DFT results

Crystal; System; Functional; Remark; Net Pt growth per cycle (300 °C) [atoms/nm²]; Net Si growth per cycle (300 °C) [atoms/nm²]
Pt(acac)2/SiH3CH3 thermal ALD process for PtSi on Si-terminated PtSi(011) (b < a < c); doses: 10 Pa for 2 s then 100 Pa for 10 s, with 5 s purges, acac: acetylacetonate; a mean-field microkinetic model on rev-vdW-DF2 (worse than guessing on published processes); "this model missed its lab check; the model has no sink for the precursor's carbon, so any that stays limits growth; saturation is unsure, as dense layers rebuild the surface; no growth of PtSi, with solid C favoured; that may be false, as this functional puts deposition too far uphill; not yet steady"; 0.029; 0.029